Calculated properties

HgZnSe2 (Pmc21) was studied in LMBJ, where its calculated direct gap E$_{g}$,dir equals 1.190 eV.
SnTiZr$_{2}$S$_{8}$ (P$\bar{3}$m1, trigonal) was studied in hybrid DFT (HSE06), where its calculated direct gap E$_{g}$,dir equals 1.335 eV.
Pb2BiTaO6 (Pmm2) was studied in HSEsol, where its calculated direct gap E$_{g}$,dir equals 2.546 eV.
Within DFT (r2SCAN), C2H2N4O12 (P21/c) (-1.2% biaxial strain in the (010) plane) is found to have a calculated direct gap E$_{g}$,dir of 4.500 eV.